Task: estimate the DFT (r2SCAN) result for BeCd$_{2}$MgSe$_{4}$ (space group Pm).
Answer: static dielectric constant κ 8.9